Computed values

## N vacancy with added F near the Al₂O₃/GaN(0001) interface, depth 6.2 Å in the GaN, N-polar (0001̄) face against Al₂O₃, interface 2
hybrid DFT (HSE06) results
remark: one site in one model; not checked against measurements
energy gain on capture of a free F atom (positive if bound) without change of the charge state +2: 6.21 eV
energy gain on capture of a free F atom (positive if bound) without change of the charge state +1: 3.71 eV
energy gain on capture of a free F atom (positive if bound) without change of the charge state 0: 4.32 eV
binding energy relative to an isolated F atom (positive if bound) with the Fermi level at the valence band maximum of GaN: 5.78 eV
E_bind(F) (isolated-atom reference, exothermic positive, E_F at midgap of GaN): 4.96 eV
E_bind(F) (isolated-atom reference, exothermic positive, E_F = E_CBM of GaN): 4.22 eV